First-principles data

Task: estimate the r²SCAN result for ScMn2Al5 (I4/mmm) (-0.8% biaxial strain in the (001) plane).
Answer: mean atomic volume 15.3 A^3/atom

Q: What does r²SCAN give for Mg₆Se₅S (#189)?
A: The hole eff. mass (directional harmonic avg.) is 0.503 mₑ.

Task: estimate the MACE-MPA-0+D3(BJ) (machine-learned potential) result for Sc3GaAl4N8 (Cm).
Answer: E_form -1.46 eV atom⁻¹

Task: estimate the PET-OMat-S (machine-learned potential) result for Cr₇Ge (#200) (+2% biaxial strain in the (111) plane, other dimensions held).
Answer: energy relative to the unstrained structure 13.55 meV atom⁻¹ and average in-plane normal stress (+ tensile, − compressive) 8.750 GPa

Task: estimate the r²SCAN result for L10 VIr.
Answer: bulk modulus B 297 GPa

Q: What does HSE give for Fe₂I₅Br (#8)?
A: The hole eff. mass (directional harmonic avg.) is 0.638 mₑ and the largest on-site spin moment is 3.989 Bohr magnetons.

Q: What does r²SCAN give for Tl₂SnSeTe (#11)?
A: The d_avg (Tl site to first-shell neighbours) is 3.347 angstrom.

Task: estimate the GGA-PBEsol result for Ga₃Al₅N₈ (#1) (P1 order with 58% unlike pairs).
Answer: E_form -1.18 eV atom⁻¹

Task: estimate the r²SCAN+rVV10 result for HfZr₂S₃Se₃ (#8) (+1.6% biaxial strain in the (001) plane) (remark: doubtful).
Answer: electron band mass 0.72 mₑ

Task: estimate the SevenNet-l3i5 (machine-learned potential) result for Hf3In5 (Pmmm).
Answer: polycrystalline shear modulus in the Voigt-Reuss-Hill approximation 19.80 GPa, Hill Young's modulus E_H 55.20 GPa, ν_H 0.394, longitudinal sound velocity v_l (polycrystalline) 3.304 km s⁻¹, polycrystalline shear wave velocity 1.381 km s⁻¹ and Debye temperature Θ_D from the average sound velocity 165.5 K

Q: What does r²SCAN+rVV10 give for Sr₃Fe₂O₄F₂ (#139)?
A: The computed band gap is 0.00 eV.

Task: estimate the r²SCAN result for Ag₃Ru₄ (#166) (+2% biaxial strain in the (0001) plane).
Answer: lattice strain perpendicular to the (0001) planes -1.296 %

Task: estimate the AM05 result for MgAg₂GeTe₄ (#1) (remark: doubtful: it includes the strain energy of another functional's geometry).
Answer: energy relative to the ordered I4̄2m structure 0.812 meV atom⁻¹

Task: estimate the r²SCAN result for Ir₄CoAl₅ (#123) (+2.4% biaxial strain in the (001) plane).
Answer: a-axis lattice constant 3.041 angstrom, c lattice constant 14.54 angstrom, density ρ 11.89 g/cm^3, mean NN distance 2.580 angstrom, smallest first-neighbour distance of iridium 2.601 angstrom and longest Ir bond length in the first coordination shell 3.041 angstrom

Q: What does TASK give for BePb₃Te₃S (#160)?
A: The hole eff. mass (directional harmonic avg.) is 0.414 mₑ.

Q: What does GGA-PBEsol give for MnNi₅Ga₄ (#123) (at 5 GPa)?
A: The magnetic moment is 0.40 Bohr magnetons per atom.